DFT results

Task: estimate the DD-RSH-CAM result for Rh(Sc) in cubic Sc2O3 (Ia-3) (lattice site of multiplicity 8 and Wyckoff letter a, bonded to 6 O, bond lengths averaging 2.12 Å) (remark: a further charge may be stable).
Answer: minimum stable charge state -4 e

Task: estimate the DFT-HSE06 result for B(S) in CdI2-type HfS2 (remark: a charge may not be stable; a further charge may be stable).
Answer: minimum stable charge state -2 e

Q: What does DD-RSH-CAM give for Au(i) in wurtzite BeO (P63mc) (remark: a lower state may be missing; the carriers may be the host's own; a further charge may be stable; the guest may have taken a host atom's site; this method missed its lab check)?
A: The minimum stable charge state is -1 e.